| formula | symmetry | system | functional | remark | γ_surf [J/m^2] |
|---|---|---|---|---|---|
| ordered Sc₀.₅Ga₀.₅N (112̄0) surface | P3m1, trigonal | 10.1 Å film | PET-MAD-S 1.6 (machine-learned potential) | - | 1.47 |
| RuCoSi4 | C2/m | (110) surface, 3.6 Å film | DFT (PBE) | doubtful: it includes the strain energy of another functional's geometry | 1.71 |